First-principles data

According to r2SCAN, the NiIr(01-15) surface in R-3m has a surface energy σ of 2.61 J m⁻².